{"formula": "InBN2", "sg": "R3, No. 146", "case": "under an applied pressure of 5 GPa", "xc": "r²SCAN+rVV10", "calculated direct band gap [eV]": 0.485}
{"formula": "Hf3ZrS7Se", "sg": "Cm, No. 8", "case": "under uniaxial strain of -1.2% in the [010] direction", "xc": "PBE+D3(BJ)", "volume [Å³ per atom]": 21.8}
{"formula": "ordered Ge0.25Sn0.75O2", "sg": "Cmmm, No. 65", "xc": "HSE06@PBE", "calculated direct band gap [eV]": 2.301}
{"formula": "Ag3Al5", "sg": "P4/mmm, No. 123", "xc": "EAM (force field)", "remark": "without LO-TO splitting", "top zone-centre optical mode [cm^-1]": 268}
{"formula": "face-centered cubic palladium", "xc": "revTPSS", "DOS near EF (about ±0.2 eV) [states/eV per atom]": 2.087, "Fermi velocity averaged over the Fermi surface [10⁵ m/s]": 2.995}
{"formula": "Li2VSe2", "sg": "P-4m2, No. 115", "xc": "PET-OMat-S (machine-learned potential)", "lowest Γ-point phonon frequency excluding acoustic modes (imaginary reported as negative) [cm^-1]": 98.98}
{"formula": "MgZn5O6", "sg": "Cm", "xc": "DFT (PBE)", "harmonic average of the effective mass of holes over crystal directions [m_e]": 0.615}
{"formula": "brizziite (sodium antimonate)", "case": "+1% biaxial strain parallel to (0001), zero out-of-plane strain", "xc": "DFT (PBEsol)", "strain energy per atom [meV per atom]": 2.137, "mean in-plane normal stress in the tension-positive convention [GPa]": 2.904}